{"compound": "Zr3IrNi2Zn3", "space_group": "P-62m", "system": "substitutional Co on the Ni site (CoNi), 1-in-6 replacement", "method": "r2SCAN+rVV10", "substitution energy E_sub [eV]": 0.47}